Simulation summary

With r²SCAN, we obtain for the (110) facet of sodium cuprate(III) (NaCuO2) [Cmcm] an ionization energy of 4.7 eV.
Calculations on the (001) surface of Li3Ag2AuGa4Al2O12 [Cmcm] with r²SCAN yield an ionization energy of 2.7 eV.
Calculations on KSr2NF2(01-12) [P-3m1] with r²SCAN yield an ionization energy of 2.1 eV.
Calculations on β-indium sulfide(001) with r²SCAN yield an ionization energy of 6.1 eV.